Calculated properties

tetragonal ordered Sn0.5Si0.5O2 [P-42_1m] (lattice fixed to that of SnGeO4) was studied in r2SCAN, where its avg. NN distance rNN equals 1.869 Å and its mean Si-site bond distance (CN = 6) equals 1.872 Å.
Within PBE, an ultrathin sheet of InGa5Te5Se (biaxial strain ε∥ = +1.5%) is found to have an avg. NN distance rNN of 2.611 Å, a separation of the outermost nuclei along the surface normal of 5.376 Å, a d_min(Te–first shell) of 2.694 Å and a distance from Te to its farthest first-shell neighbor of 2.866 Å.
rutile GeO2 [P42/mnm] (+1.5% uniaxial strain along [110], other dimensions held) was studied in PBE, where its avg. NN distance rNN equals 1.904 Å, its d_min(Ge–first shell) equals 1.898 Å and its distance from Ge to its farthest first-shell neighbor equals 1.983 Å.
Within PBEsol, trigonal TiSi3O8 [P3] (lattice fixed to that of GeSi3O8) is found to have an avg. NN distance rNN of 1.626 Å and a mean Ti-site bond distance (CN = 4) of 1.792 Å.
Within r2SCAN+D3(BJ), trigonal SnSeTe [P-3m1] (lattice fixed to that of WSeTe) is found to have an avg. NN distance rNN of 2.794 Å and a mean Sn-site bond distance (CN = 6) of 2.876 Å.
hexagonal niobium diboride (+2.4% (0001) biaxial strain, out-of-plane dimension fixed) was studied in PBEsol, where its avg. NN distance rNN equals 2.040 Å, its d_min(B–first shell) equals 1.830 Å and its distance from B to its farthest first-shell neighbor equals 1.830 Å.
Within PBE+D3(BJ), rhombohedral Zr5AsPTe4 [R3m] (+2% (0001) biaxial strain, out-of-plane dimension fixed) is found to have an avg. NN distance rNN of 2.766 Å, a d_min(Zr–first shell) of 2.599 Å and a distance from Zr to its farthest first-shell neighbor of 2.984 Å.
KBr [Fm-3m] (on the lattice of KCl) was studied in r2SCAN, where its avg. NN distance rNN equals 3.145 Å and its mean Br-site bond distance (CN = 6) equals 3.145 Å.